Calculated properties

formula, case, method, remark, log10 of the uptake rate on nitrided Si over that on HfO2 (250 °C), log10 of the uptake rate on nitrided Si over that on HfO2 (400 °C), log10 of the uptake rate on nitrided Si over that on HfO2 (550 °C)
"Si(100)-(2×1), with one NH2 and one H on each dimer, and every NH2 on the same side of the row versus amorphous HfO2 with 6.7 OH per nm²", "initial uptake of MoO2Cl2 with no inhibitor, precursor at 10 Pa", transition-state theory on optB88-vdW//r²SCAN+rVV10 (no better than guessing on published processes), "r2SCAN+rVV10 missed its lab check on sticking probabilities; first steps on ideal surfaces, not a film's selectivity; one patch of a glass that a learned potential made; this approach missed its lab check on selectivity", -0.7, -1.2, -1.8